Simulation summary

* trigonal Cr6N in P-31m: TM near-Fermi-level density of states (DOS, window half-width ≈ 0.2 eV) 1.135 states/eV per atom
* tetragonal Ti2IrPtCu2Al2 in P-4m2: optB88-vdW near-Fermi-level density of states (DOS, window half-width ≈ 0.2 eV) 0.638 states/eV per atom